sphalerite-type cadmium telluride, Zn incorporated on the Cd sublattice (Zn_Cd), charge 0, atom: Te with 1 Zn at 2.68 Å and 3 Cd at 2.85 Å, 2.7 Å from the defect by HSE06 ΔSCF on r2SCAN geometries (remark: such values missed their lab check, which had only other elements) => core-level Te 3d binding-energy shift (relative to the perfect crystal) 0.05 eV